Simulation summary

1. hexagonal zirconium dialuminide (ZrAl$_{2}$) (P6$_{3}$/mmc): r²SCAN reflectance at 450 nm 55 %, reflectance at 550 nm 55 %, reflectance at 633 nm 58 %, reflectance at 650 nm 58 %
2. hexagonal Ca$_{7}$Pd$_{3}$ (P6$_{3}$mc): r²SCAN reflectance at 450 nm 45 %, reflectance at 550 nm 64 %, reflectance at 633 nm 69 %, reflectance at 650 nm 70 %